DFT results

PBEsol on HSE06 geometries predicts that a Si dangling bond (backed by three C) with added SH (charge +1; spin moment 1 μB; 0.7 Å into the amorphous SiO2 from the interface at the Si face (0001) of 4H-SiC; nearest its centre are S at 0.8 Å, H at 1.3 Å and Si at 1.7 Å) in a stack of SiO2 on 4H-SiC(0001) and (000-1) (remark: atoms' shifts narrowly missed their lab check; one small model of the interface) has an initial-state Si 2p XPS shift produced by the defect at a single atomic site 4.6 Å from its center of 0.51 eV.
LDA gives GaN with dual cation substitution by Sr (8.33%) and Ge (8.33%) in the layered-hexagonal (h-BN-type) phase, layers held planar (relaxed lattice parameters and positions (zero stress), one Ga40Sr4Ge4N48 SQS, no configurational averaging) (remark: not checked against measurements) a unit-cell parameter a of 3.372 Å and a c-axis length of 4.617 Å.
TASK on r2SCAN+rVV10 geometries gives 2H-WSe2 (space group P63/mmc) with Re replacing 2% of the W atoms (3.2×10²⁰ cm⁻³) (bulk, neutral dopants in a periodic supercell, pristine r2SCAN+rVV10 lattice constants, C2v site symmetry, SOC neglected) (remark: not checked against measurements; another form is close in energy, and other methods may prefer it; other states lie between the host-like edges) a calculated ΔEg on doping (host-like band edges) of 0.003 eV.
rev-vdW-DF2 gives Al(Me-amd)I adsorbed on Al-terminated NiAl(100) (Me-amd: N,N'-dimethylacetamidinate) (remark: some starts fell apart, so it may be short-lived) an adsorption-induced work function change at a coverage of one adsorbate per 1.0 nm² of 0.11 eV and an ω_max of the adsorbate (harmonic) of 3005 cm^-1.
HSE06 predicts that the complex formed by substitutional Mg and substitutional Sn (Mg_C–Sn_C) in cubic diamond (carbon) (charge +2, spin 1, about C3v symmetry, nucleus: C with 4 C at 1.50 to 1.55 Å, 1.5 Å from the atom with the most spin, mean of 3 alike) (remark: probably depends on the cell's size) has a ¹³C Fermi contact term a of -4.66 MHz, a dipolar ¹³C hyperfine coupling constant T (A∥ = a_iso + 2T) of 0.72 MHz, a local spin population from Voronoi analysis of 0.003 electrons and a Ns↑ − Ns↓ in the atom's PAW sphere of -0.001 electrons.
r2SCAN on HSE06 geometries gives Zr-site Sn (Sn_Zr) in monoclinic zirconium oxide (P21/c, No. 14) (charge -1, spin 1/2, about C1 symmetry, nucleus: O with 3 Zr at 2.11 to 2.23 Å and 1 Sn at 2.37 Å, 2.37 Å from the atom with the most spin) (remark: this charge is never the stable one; in a test radical the isotropic part was over 25% off the all-electron value) an isotropic hyperfine interaction with the oxygen-17 nucleus of -52.4 MHz and a ¹⁷O dipolar hyperfine coupling T (A∥ = a_iso + 2T) of -4.67 MHz.
LAK ΔSCF on r2SCAN geometries predicts that an O atom (neighbours Ga at 1.88 Å (which has 5 O), In at 2.11 Å (6 O), In at 2.14 Å (6 O), In at 2.43 Å (6 O)) in amorphous indium gallium oxide with an atomic In:Ga ratio of 1:2 (defect-free, melt-quenched sample 4) (remark: not checked against measurements; a learned potential made the glass) has a XPS chemical shift ΔEb of the O 1s level relative to its mean in the defect-free film of -0.05 eV.
r2SCAN+rVV10 gives the band of the O-H stretch of OH bonded to Hf (2 modes per cell) at the reacting site before the step O-Hf(NEtMe)(OH)2* + H2O → O-Hf(OH)3* + HNEtMe (earlier: Hf(NEtMe)4 binds at O-H and loses NEtMe as HNEtMe, then H2O replaces the grafted group's NEtMe with OH, releasing HNEtMe (twice)) on (101) surface of α-cristobalite SiO2 with 4.9 Q³ silanols/nm² (in-plane cell area of 1.6 nm²) (remark: such values missed their lab check in r2SCAN+rVV10) an intensity-weighted centroid of the harmonic frequencies of 3843 cm^-1, a Morse estimate of the anharmonic vibrational wave number of 3657 cm^-1 and a harmonic freq. (deuterated, H → D) of 2799 cm^-1.
r2SCAN predicts that an O atom (bonded to 4 In; 3.55 Å from the defect) at an O vacancy (charge +2; the missing O was bonded to 2 In and 1 Ga; nearest metals Ga at 1.9 Å, In at 2.5 Å, In at 2.8 Å, In at 3.2 Å and In at 3.6 Å) in amorphous indium gallium oxide with an atomic In:Ga ratio of 2:1 (remark: not checked against measurements; a learned potential made the glass; includes a lasting rearrangement of the glass; without the cell's charged background, about 0.2 eV higher per unit of positive charge; with the core hole its sign may differ) has an O 1s binding energy shift in the initial-state approximation, relative to the O mean in the pristine film of -0.04 eV and an initial-state chemical shift of the O 1s XPS binding energy from the same atom's defect-free value of 0.01 eV.
DD-PBE0 on HSE06 geometries predicts that the complex formed by Ga-site Li and Ga-site Li (Li_Ga–Li_Ga) in β-gallia (charge -1, spin 1/2, on the Ga site with 4 O at a mean 1.84 Å and the Ga site with 4 O at a mean 1.84 Å, about C2 symmetry, nucleus: Li with 4 O at 1.87 to 2.10 Å, part of the defect, 1.91 Å from the atom with the most spin, mean of 2 alike) (remark: the sign means little, as η is near 1) has a ⁷Li quadrupolar coupling constant CQ of -0.24 MHz.
rev-vdW-DF2 gives the band of the C-C stretch of CH bonded to two C (mixed with the bend of CH bonded to two C; the highest in wavenumber of 3 such; 2 modes per cell) at the reacting site after the step O-H* + SiPh(OMe)3 → O-SiPh(OMe)2* + MeOH on hydroxylated α-Al2O3(0001) with a bridging OH density of 15.3 nm⁻² (in-plane cell area of 1.4 nm²) (remark: such values missed their lab check in r2SCAN+rVV10; the product may have lower forms) an intensity-weighted centroid of the harmonic frequencies of 1579 cm^-1.
HSE06 on r2SCAN geometries gives a Zn atom (bonded to 4 O; to 5 O without the defect; 2.21 Å from the defect) at an O vacancy (charge 0; the missing O was bonded to 2 Ga and 1 Zn; nearest metals Ga at 0.9 Å, Ga at 2.0 Å, Zn at 2.2 Å, Zn at 2.9 Å and Ga at 3.2 Å) in non-crystalline In–Ga–Zn oxide with [In]:[Ga]:[Zn] = 2:3:1 (remark: such values missed their lab check; a learned potential made the glass; includes a lasting rearrangement of the glass) an electric quadrupole interaction constant C_Q(⁶⁷Zn) of 11.4 MHz.